HfO2(-111) (monoclinic, hydroxylated, 2.3 terminal OH nm⁻² + 2.3 bridging OH nm⁻²), O atom (bonded to O and 2 Hf of the surface) of adsorbed atomic O, at a coverage of 0.76/nm²
functional: r2SCAN+rVV10
bond length O-O (to the surface): 1.48 Å
shortest bond length O-Hf (to the surface): 2.12 Å
longest bond length O-Hf (to the surface): 2.33 Å
height above the adsorbate-free surface's top heavy atom: -0.3 Å

clean surface of InGaZnO4 in the amorphous phase, surface O atom (bonded to O, Zn and In; 2.6 Å below the adsorbate-free surface's top heavy atom) beside reacted F2 (split into F (on Ga and Zn) and F (on Zn)), at a coverage of 0.86/nm²
functional: r2SCAN+rVV10
remark: one small patch, and a learned potential made the glass; other products may be lower
bond length O-O: 1.49 Å
bond length O-Zn: 2.05 Å
bond length O-In: 2.08 Å

α-cristobalite SiO2(101) with 4.9 single silanols per nm², O atom (in C6H17HfN2O2; bonded to O and Hf) of the adsorbed product of the step O-Hf(NEtMe)3* + H2O2 → O-Hf(NEtMe)2(OOH)* + HNEtMe (earlier: Hf(NEtMe)4 binds at O-H and loses NEtMe as HNEtMe), coverage 0.61 per nm²
functional: r2SCAN+rVV10
remark: the product may have lower forms
bond length O-O: 1.49 Å
bond length O-Hf: 2.05 Å
height above the adsorbate-free surface's top heavy atom: 2.3 Å